Simulation summary

Q: What does BEEF-vdW give for MoW7 [P4/mmm]?
A: The density of states within about 0.2 eV of the Fermi level is 0.505 states/eV per atom.

Q: What does r²SCAN give for LuScSb [I4/mmm]?
A: The bulk modulus is 76 GPa.

Q: What does r²SCAN give for V6NO [R-3] (on the lattice of Ti6NO)?
A: The mean distance to the nearest neighbour is 2.019 Å and the mean distance from the V site to its 2 nearest neighbours is 2.044 Å.

Task: estimate the r²SCAN result for LaOH [F-43m].
Answer: electron effective mass 0.97 m_e

Q: What does HSE06 give for LuIn3C3 [P63/mmc]?
A: The electron effective mass is 0.11 m_e.

Q: What does r²SCAN give for Sr3CuRuO6 [C2/c]?
A: The density of states within about 0.4 eV of the Fermi level is 0.348 states/eV per atom, the spin polarisation near the Fermi level is -33.76 % and the largest spin moment on one atom is 1.690 μB.

Q: What does r²SCAN give for RhPd2Pt2 [C2/m]?
A: The density is 15.80 g/cm³, the mean distance to the nearest neighbour is 2.742 Å, the lattice constant a is 8.706 Å, the lattice constant b is 3.902 Å, the lattice constant c is 6.162 Å and the β of the conventional cell is 134.9 °.

Task: estimate the PET-MAD-S 1.6 (machine-learned potential) result for Mo2As3 [C2/m] (+1.6% biaxial strain in the (001) plane).
Answer: volume 18.2 Å³/atom

Q: What does r²SCAN give for Ba2InAl [R3m]?
A: The formation energy is -0.37 eV/atom.

Q: What does LDA give for Ca2MnI6 [P-31m] (at 2 GPa)?
A: The magnetic moment is 0.56 μB/atom.

Task: estimate the HSE06 result for Mn2SnGe [I4mm] (+3% biaxial strain in the (001) plane, other dimensions held).
Answer: density of states within about 0.2 eV of the Fermi level 0.211 states/eV per atom, mean Fermi velocity 2.299 10⁵ m/s, energy relative to the unstrained cell 22.47 meV/atom and mean in-plane stress, positive in tension 7.893 GPa

Task: estimate the r²SCAN result for Zr2GeC MAX phase [P63/mmc] (+2.25% biaxial strain in the (0001) plane).
Answer: volume 17.0 Å³/atom